DFT results

* MgO in Fm-3m, P on O's site: DD-RSH-CAM (remark: an unsure finite-size correction; the carriers may be the host's own; a charge may not be stable; the host's gap may be too wide; this method missed its lab check) (+7/+5) thermodynamic transition level above the valence band edge 1.47 eV, (+7/+5) thermodynamic transition level below the conduction band edge 7.05 eV
* m-HfO2, Ta_Hf-Mg_Hf, most favourable atomic arrangement for each defect charge: DD-r2SCAN (remark: not checked against measurements) (-1/-2) thermodynamic transition level above the valence band edge 5.50 eV, dε(-1/-2)/dP, referenced to the VBM 28 meV/GPa, d[E_C − ε(-1/-2)]/dP -21 meV/GPa
* 4H-SiC in P6_3mc, P_Si-As_Si, most favourable atomic arrangement for each defect charge: HSE06 (remark: the pair may not be bound; its two charges lie on unlike sites or axes; not checked against measurements) (+2/0) thermodynamic transition level above the valence band edge 2.83 eV, dε(+2/0)/dP, referenced to the VBM 18 meV/GPa, d[E_C − ε(+2/0)]/dP -16 meV/GPa
* AlN, v_Al-Zn_Al, spin magnetic moments of 3 and 2 μB in charge states +1 and 0, respectively: HSE06 (remark: the same atoms are lower as another defect; the spin is unsure; may be a broken-symmetry spin state) (+1/0) thermodynamic transition level above the valence band edge 0.51 eV, donor ionization energy (+1/0) 5.08 eV